Simulation summary

LDA gives alpha-lithium oxide an electron effective mass m* of 0.50 m0. r2SCAN predicts that potassium tetrabromoplatinate(II) (K2PtBr4) (P4/mmm) ((001) biaxial strain, ε = +1%) has an electron effective mass m* of 0.75 m0. MS2 gives delafossite copper gallium oxide (uniaxial [0001] strain of +3.6%) an electron effective mass m* of 0.43 m0. PBE predicts that rutile MgF2 (P42/mnm) (at 6 GPa) has an electron effective mass m* of 0.52 m0. PBEsol predicts that zinc-blende boron nitride (at a pressure of 2 GPa) has an electron effective mass m* of 0.38 m0. PBEsol gives rock-salt strontium sulfide (uniaxial [001] strain of -1%) (remark: doubtful) an electron effective mass m* of 0.40 m0. PBE gives antifluorite K2Se (Fm-3m) (on the lattice of K2S) an electron effective mass m* of 0.32 m0. PBEsol predicts that AlBP2 (R3m) has an electron effective mass m* of 0.33 m0. PBE predicts that cubic perovskite cesium germanium bromide has an electron effective mass m* of 0.14 m0. PBEsol+D3 predicts that β-lithium antimonide (applied [001]–[110] shear of +3.6%) (remark: doubtful: differences from other cells or methods may come from unequal k-meshes, smearings or other settings) has an electron effective mass m* of 0.35 m0. GFN1-xTB (tight binding) gives B2NP (P3m1) an electron effective mass m* of 0.74 m0. GLLB-SC gives marcasite FeS2 (Pnnm) (remark: doubtful) an electron effective mass m* of 1.45 m0.